{"formula": "[NiF₂(OH)(H₂O)₃]− in water", "case": "octahedral triplet, two unpaired electrons", "xc": "B3LYP-D4/C-PCM with 12 explicit outer waters", "mean bond length from Ni to F [Å]": 2.071, "mean bond length from Ni to hydroxide [Å]": 2.029, "mean bond length from Ni to water [Å]": 2.129, "number of hydrogen bonds donated to the outer waters": 6, "number of hydrogen bonds accepted from the outer waters": 8}